{"formula": "niobium nitride Nb4N3", "sg": "I4/mmm", "case": "Pd substitutional on N (Pd(N)), most stable of the symmetry-inequivalent sites", "xc": "RPBE on r2SCAN geometries", "remark": "not checked against measurements", "solution energy (against bulk Pd and N2) [eV]": 6.01}
{"formula": "the gas-phase ion-pair formation e⁻ + VCpF → VCp⁺ + F⁻ + e⁻", "xc": "ωB97M-V//ωB97X-D3(BJ)", "remark": "not checked against measurements", "thermochemical threshold energy at 0 K [eV]": 8.90}
{"formula": "reaction Ti(N(CH3)2)2Cl* → Ti(N(CH3)2)2* + Cl* on Si/Ti-terminated C54-TiSi2(131) (axes a < b < c)", "xc": "optB88-vdW//rev-vdW-DF2", "remark": "the same calculation in rev-vdW-DF2 missed its lab check; the barrier may be too low, as DFT didn't follow the whole path", "activation barrier from the adsorbed reactant [eV]": 0.95}
{"formula": "RuSi (ruthenium monosilicide)", "sg": "Pm-3m", "case": "Sb in solid solution, element-rich limits at μi = μi(pure element) or where a vacancy formation energy reaches zero, other compounds neglected", "xc": "PBEsol on r2SCAN geometries", "remark": "the same calculation in r2SCAN missed its lab check", "equilibrium activation energy of diffusion by Si vacancies, from its most stable site (Ru-rich) [eV]": 2.25, "equilibrium activation energy of diffusion by Si vacancies, from its most stable site (Si-rich) [eV]": 3.17}
{"formula": "amorphous In-Ga-Zn oxide (In:Ga:Zn = 2:3:1)", "case": "Ga atom (bonded to 4 O; 2.51 Å from the defect) at interstitial H (charge +1; as a hydroxyl; nearest metals Ga at 2.5 Å, In at 2.6 Å, Zn at 2.7 Å, In at 2.8 Å and Ga at 2.8 Å)", "xc": "r2SCAN meta-GGA", "remark": "such values missed their lab check; a learned potential made the glass", "quadrupole coupling C_Q of ⁷¹Ga [MHz]": 24.3, "field-gradient asymmetry η": 0.57}
{"formula": "freestanding (001)-oriented ZrO2 thin film 6 cation layers thick, cut from the ferroelectric orthorhombic Pca2_1 phase", "case": "polar axis c, 1×2 cell, with 2 × (OH⁻ added on the positive face and H⁺ added on the negative face), doped with 1 N for O and 1 F for O per 53 Å² cell, dopants in the outermost cation layer at the polarization's negative face", "xc": "LDA on r2SCAN+rVV10 geometries", "remark": "the same calculation in r2SCAN+rVV10 missed its lab check", "segregation energy from the film's middle (negative if favorable) [eV per N]": -1.495}
{"formula": "reaction (CH3)2NNH2* → N(CH3)2* + NH2* on Ru(0001) precovered with 1.3 dmbd per nm²", "case": "1.59 nm² cell, dmbd: 2,3-dimethylbutadiene", "xc": "optB88-vdW//rev-vdW-DF2", "remark": "the same calculation in rev-vdW-DF2 missed its lab check on clean surfaces' barriers; any barrier to entering the layer is left out", "energy of the transition state relative to the gas-phase reactant [eV]": -1.13}
{"formula": "gaseous c-C4HF7", "case": "name: heptafluorocyclobutane", "xc": "binary-encounter-Bethe (BEB) theory on G0W0 levels//ωB97X-D3(BJ)", "remark": "not checked against measurements", "total electron-impact ionization cross section at 200 eV [Å²]": 13.1, "total electron-impact ionization cross section at 500 eV [Å²]": 8.69, "total electron-impact ionization cross section at 1000 eV [Å²]": 5.55}